Computed values

rev-vdW-DF2 gives CoI2 [C2/m] (remark: open d shells are described poorly without a U) an ω_max (no LO–TO splitting) of 196 1/cm, an E_ZPE of 0.020 eV per atom and a vibrational contribution to the molar entropy at 298 K, per mole of formula units of 134.4 J/(mol K).
rev-vdW-DF2 predicts that Magnéli phase Ti6O11 [P-1] (remark: has imaginary modes; its phonons are doubtful; open d shells are described poorly without a U) has an ω_max (no LO–TO splitting) of 640 1/cm, an E_ZPE of 0.065 eV per atom and a vibrational contribution to the molar entropy at 298 K, per mole of formula units of 306.8 J/(mol K).
rev-vdW-DF2 predicts that rhombohedral Al4C3 has an ω_max (no LO–TO splitting) of 847 1/cm, an E_ZPE of 0.085 eV per atom and a vibrational contribution to the molar entropy at 298 K, per mole of formula units of 91.9 J/(mol K).
rev-vdW-DF2 gives RuZn3 [I4/mmm, #139] an ω_max (no LO–TO splitting) of 261 1/cm, an E_ZPE of 0.028 eV per atom and a vibrational contribution to the molar entropy at 298 K, per mole of formula units of 139.4 J/(mol K).
rev-vdW-DF2 predicts that Ir3Si5 [P2_1/c, #14] has an ω_max (no LO–TO splitting) of 490 1/cm, an E_ZPE of 0.048 eV per atom and a vibrational contribution to the molar entropy at 298 K, per mole of formula units of 195.7 J/(mol K).
rev-vdW-DF2 gives ZrI4 [C2/c] (remark: has imaginary modes) an ω_max (no LO–TO splitting) of 221 1/cm, an E_ZPE of 0.017 eV per atom and a vibrational contribution to the molar entropy at 298 K, per mole of formula units of 255.4 J/(mol K).
rev-vdW-DF2 gives MoBr4 [C2/m, #12] (remark: open d shells are described poorly without a U) an ω_max (no LO–TO splitting) of 287 1/cm, an E_ZPE of 0.026 eV per atom and a vibrational contribution to the molar entropy at 298 K, per mole of formula units of 198.2 J/(mol K).
rev-vdW-DF2 gives Hf3P2 [Pnma, #62] an ω_max (no LO–TO splitting) of 366 1/cm, an E_ZPE of 0.037 eV per atom and a vibrational contribution to the molar entropy at 298 K, per mole of formula units of 155.1 J/(mol K).
rev-vdW-DF2 predicts that MoO2I2 [C2/c] (remark: has imaginary modes; its phonons are doubtful) has an ω_max (no LO–TO splitting) of 913 1/cm, an E_ZPE of 0.047 eV per atom and a vibrational contribution to the molar entropy at 298 K, per mole of formula units of 162.7 J/(mol K).
rev-vdW-DF2 predicts that Hf2Al3 [Fdd2, #43] has an ω_max (no LO–TO splitting) of 385 1/cm, an E_ZPE of 0.039 eV per atom and a vibrational contribution to the molar entropy at 298 K, per mole of formula units of 148.6 J/(mol K).
rev-vdW-DF2 predicts that Nb3Si2 [P4/mbm, #127] has an ω_max (no LO–TO splitting) of 456 1/cm, an E_ZPE of 0.045 eV per atom and a vibrational contribution to the molar entropy at 298 K, per mole of formula units of 126.3 J/(mol K).
rev-vdW-DF2 gives TiBr2 [P-3m1] (remark: has imaginary modes; open d shells are described poorly without a U) an ω_max (no LO–TO splitting) of 301 1/cm, an E_ZPE of 0.028 eV per atom and a vibrational contribution to the molar entropy at 298 K, per mole of formula units of 111.1 J/(mol K).
rev-vdW-DF2 gives B20 PdAl an ω_max (no LO–TO splitting) of 351 1/cm, an E_ZPE of 0.037 eV per atom and a vibrational contribution to the molar entropy at 298 K, per mole of formula units of 58.8 J/(mol K).
rev-vdW-DF2 predicts that Ti3B4 [Immm] has an ω_max (no LO–TO splitting) of 831 1/cm, an E_ZPE of 0.088 eV per atom and a vibrational contribution to the molar entropy at 298 K, per mole of formula units of 82.1 J/(mol K).
rev-vdW-DF2 gives fluorite-type CoSi2 [Fm-3m, #225] an ω_max (no LO–TO splitting) of 386 1/cm, an E_ZPE of 0.052 eV per atom and a vibrational contribution to the molar entropy at 298 K, per mole of formula units of 63.6 J/(mol K).
rev-vdW-DF2 gives RhZn13 [C2/m, #12] an ω_max (no LO–TO splitting) of 251 1/cm, an E_ZPE of 0.023 eV per atom and a vibrational contribution to the molar entropy at 298 K, per mole of formula units of 576.8 J/(mol K).
rev-vdW-DF2 predicts that Ti2P [P-62m, #189] has an ω_max (no LO–TO splitting) of 511 1/cm, an E_ZPE of 0.047 eV per atom and a vibrational contribution to the molar entropy at 298 K, per mole of formula units of 71.5 J/(mol K).
rev-vdW-DF2 gives PtF4 [Fdd2, #43] (remark: has imaginary modes) an ω_max (no LO–TO splitting) of 641 1/cm, an E_ZPE of 0.056 eV per atom and a vibrational contribution to the molar entropy at 298 K, per mole of formula units of 122.5 J/(mol K).
rev-vdW-DF2 gives C14 ZrAl2 an ω_max (no LO–TO splitting) of 471 1/cm, an E_ZPE of 0.043 eV per atom and a vibrational contribution to the molar entropy at 298 K, per mole of formula units of 76.4 J/(mol K).
rev-vdW-DF2 predicts that Zr3P [P42/n] has an ω_max (no LO–TO splitting) of 331 1/cm, an E_ZPE of 0.035 eV per atom and a vibrational contribution to the molar entropy at 298 K, per mole of formula units of 121.5 J/(mol K).
rev-vdW-DF2 gives Ir2Al9 [P2_1/c, #14] an ω_max (no LO–TO splitting) of 447 1/cm, an E_ZPE of 0.041 eV per atom and a vibrational contribution to the molar entropy at 298 K, per mole of formula units of 300.1 J/(mol K).
rev-vdW-DF2 gives IrP2 [P2_1/c, #14] an ω_max (no LO–TO splitting) of 508 1/cm, an E_ZPE of 0.055 eV per atom and a vibrational contribution to the molar entropy at 298 K, per mole of formula units of 63.0 J/(mol K).
rev-vdW-DF2 gives MnP-type RuP (remark: has imaginary modes) an ω_max (no LO–TO splitting) of 436 1/cm, an E_ZPE of 0.044 eV per atom and a vibrational contribution to the molar entropy at 298 K, per mole of formula units of 56.0 J/(mol K).
rev-vdW-DF2 gives Cr3Si-type Mo3Al an ω_max (no LO–TO splitting) of 346 1/cm, an E_ZPE of 0.042 eV per atom and a vibrational contribution to the molar entropy at 298 K, per mole of formula units of 102.0 J/(mol K).